monoclinic GeNSr2Zn (P21/m, No. 11)
functional: WC
DOS within ~0.2 eV of E_F: 0.546 states/eV per atom

tetragonal LaOPTi (P4/nmm, No. 129)
functional: MS-PBEl
DOS within ~0.4 eV of E_F: 0.451 states/eV per atom

monoclinic Co5NbRu4Ta2 (Pm, No. 6), V_Ta⁰ defect (next to 6 Co and 6 Ru), supercell size: 24 atoms
functional: hybrid DFT (HSE06)
DOS within ~0.4 eV of E_F: 0.725 states/eV per atom

tetragonal Al2LaY (P4/mmm, No. 123), Ga_Al defect, on 1 of 16 sublattice sites
functional: hybrid DFT (HSE06)
DOS within ~0.4 eV of E_F: 0.352 states/eV per atom

Hf5TiC6 (P4/mmm), Y substituting for Hf (site 3 of 3), 1 in 20
functional: vdW-DF2
substitution energy: 1.83 eV

trigonal Au3Ga6Sr2 (P31m, No. 157), V_Ga⁰ defect (3-fold site), supercell size: 33 atoms
functional: DFT (r2SCAN)
average nearest-neighbor outward relaxation at the defect site: 0.204 Å
maximum atomic displacement in the host lattice: 0.422 Å

tetragonal Cu2Pt2Y (I4/mmm, No. 139), (100) facet, film 7.5 angstroms in thickness
functional: r²SCAN+SOC
DOS within ~0.2 eV of E_F: 0.336 states/eV per atom

monoclinic Al8AsN4P2Sb (Pm, No. 6)
functional: hybrid DFT (HSE06)
DOS within ~0.4 eV of E_F: 0.122 states/eV per atom